Calculated properties

| formula | space group | system | functional | remark | E_vac − E_CBM [eV] |
|---|---|---|---|---|---|
| Sb2 Se1 Te2 | - | 2D form | DFT-r2SCAN | doubtful | 4.49 |
| (010) C1 Ge1 Si2 surface | Cm | 3.4 Å film | DFT-PBE | - | 4.02 |